compound  space group  functional  result
CrSiF$_6$  No. 2  r2SCAN+U shifted to the HSE06 gap  refractive index at 589 nm (at 60° from b) 1.42; refractive index at 589 nm (at 30° from b) 1.43; refractive index at 589 nm (at 31° from c) 1.43
marcasite-type RuSb$_2$  -  r2SCAN shifted to the HSE06 gap  refractive index at 589 nm (along a) 5.14; refractive index at 589 nm (along b) 5.16; refractive index at 589 nm (along c) 4.43
C$_8$H$_{15}$F$_3$N$_4$O$_4$  No. 4  r2SCAN+rVV10 shifted to the HSE06 gap  refractive index at 589 nm (at 14° from c) 1.51; refractive index at 589 nm (along b) 1.56; refractive index at 589 nm (at 30° from a) 1.64
Li3SrMnN3  R-3  r2SCAN shifted to the HSE06 gap  refractive index at 589 nm (across c) 2.65; refractive index at 589 nm (along c) 2.34